Calculated properties

- Ru substituting for Al at the Σ3 (111)[1-10] symmetric tilt grain boundary in CsCl-type NiAl, 1.76 at/nm² of solute: r²SCAN shortest Ru-Ni distance 2.62 Å, shortest Ru-Al distance 2.85 Å, Bader charge of the Ru solute -0.53 e, expansion normal to the boundary, relative to the clean one -0.03 Å